DFT results

When LuInTa2O8 (P2) (+3% equibiaxial strain in (001)) is calculated with DFT-r2SCAN, the effective mass of electrons is 2.02 m0.
When CaTa2O6 (Fm-3m) is calculated with SevenNet-0 (machine-learned potential), the speed of sound (longitudinal, polycrystalline) is 7.195 km/s, the vt (polycrystal) is 3.972 km/s and the elastic Debye temperature θD is 548.2 K.
We ran DFT-PBE on Ru2Co (C2/c) (remark: doubtful: it includes the strain energy of another functional's geometry) and found that its formation enthalpy is 0.11 eV atom⁻¹.
When Ca2PtZn (Amm2) (uniaxial strain ε = +1.6% along [010]) is calculated with LAK, the electronic DOS in a window of about ±0.2 eV centered on the Fermi energy is 0.515 states/eV per atom and the average Fermi velocity is 5.255 10⁵ m/s.